Simulation summary

- Ti5Co4Al (P4/mmm, tetragonal), (110) in-plane biaxial strain of -3%: GGA-PBEsol (remark: doubtful) magnetization M 0.21 μB/atom
- CrNi2Al (Fm-3m): PBEsol+SOC magnetization M 0.81 μB/atom
- FeOF (P41212): OFR2 (remark: not the ground state) magnetization M 1.59 μB/atom
- CrMn2I6 (C2/m, monoclinic), (001) in-plane biaxial strain of +1%: rev-vdW-DF2 magnetization M 1.55 μB/atom